DFT results

single Ga atom on freestanding 1H-NbS2 monolayer with an S divacancy formed by removing the top and bottom S atoms of one column, where it lands
functional: rev-vdW-DF2
remark: the same calculation in r2SCAN+rVV10 missed its lab check
out-of-plane distance from the center plane of the sheet: 2.09 angstrom

one Br atom on free-standing monolayer h-BN with a divacancy, at the transition state for passing through
functional: r2SCAN+rVV10
remark: bonds of the sheet break open
vertical distance from the central plane of the sheet: 0.01 angstrom
Br Bader charge: -0.44 e
magnetic moment in the PAW sphere of Br: 0.12 μB
shortest guest–sheet Br–B distance: 1.95 angstrom
displacement of the most displaced sheet atom: 0.81 angstrom
host-sheet strain energy E_strain: 1.64 eV

Na single atom + V_S(top) + V_S(bottom), nearest pair, in free-standing 1T-ZrS2 monolayer, at the transition state for passing through
functional: r2SCAN+rVV10
out-of-plane distance from the center plane of the sheet: 1.88 angstrom
Bader charge on the Na atom: 0.88 e
Hirshfeld moment on Na: 0.00 μ_B
total spin magnetic moment: 1 μ_B
nearest-neighbor Na–S distance: 2.72 angstrom
nearest-neighbor Na–Zr distance: 3.50 angstrom

one Ti atom on free-standing pristine graphene, at 6% biaxial tension, at the transition state for passing through
functional: r2SCAN+rVV10
out-of-plane distance from the center plane of the sheet: 0.15 angstrom
Bader charge on the Ti atom: 1.67 e
Hirshfeld moment on Ti: 0.66 μ_B
total spin magnetic moment: 2 μ_B
nearest-neighbor Ti–C distance: 1.95 angstrom
energy required to deform the sheet: 10.24 eV

single Mg atom on free-standing graphene with a C monovacancy, where it lands
functional: r2SCAN+rVV10
remark: this method missed its lab check
out-of-plane distance from the center plane of the sheet: 1.64 angstrom

lone Bi atom on a substrate-free pristine 1T-PtS2 single layer, at the transition state for passing through
functional: r2SCAN+rVV10
out-of-plane distance from the center plane of the sheet: 0.99 angstrom
Bader charge on the Bi atom: 1.27 e
Hirshfeld moment on Bi: 0.00 μ_B
total spin magnetic moment: 1 μ_B
nearest-neighbor Bi–S distance: 2.60 angstrom
nearest-neighbor Bi–Pt distance: 2.71 angstrom

Kr/graphene (one Kr atom, pristine free-standing sheet), in its physisorption well
functional: r2SCAN+rVV10
vertical distance from the central plane of the sheet: 3.47 angstrom
Kr Bader charge: 0.00 e
shortest guest–sheet Kr–C distance: 3.63 angstrom
displacement of the most displaced sheet atom: 0.03 angstrom
net magnetic moment: 0.00 μ_B

one Bi adatom on free-standing monolayer 1H-MoS2 with a 21.8° pentagon-heptagon tilt boundary containing Mo-Mo bonds, at the transition state for passing through
functional: r2SCAN+rVV10
out-of-plane distance from the center plane of the sheet: 0.74 angstrom
Bader charge on the Bi atom: 0.51 e
Hirshfeld moment on Bi: 0.01 μ_B
total spin magnetic moment: 1 μ_B
nearest-neighbor Bi–S distance: 2.52 angstrom
nearest-neighbor Bi–Mo distance: 2.61 angstrom